First-principles data

Compound, Space group, System, Theory, Result
diamond cubic Si, Fd-3m, "Au on Si's site next to interstitial O, charge 0, Cs symmetry", RPBE at r2SCAN's lattice, "O–Si separation averaged over 2 neighbours of the defect's oxygen atom (64-site supercell, single-k-point sampling) 1.646 angstrom"
4H-SiC, "P6_3mc, No. 186", "carbon-site oxygen (O_C), 4H, q = 0, Cs symmetry", RPBE at r2SCAN's lattice, average distance between the defect O atom and 2 neighboring Si atoms 1.704 angstrom